DFT results

Task: estimate the PW91 result for orthorhombic NbTaS5 (Amm2, no. 38) (under 1.5 GPa).
Answer: DOS near EF (about ±0.2 eV) 0.570 states/eV per atom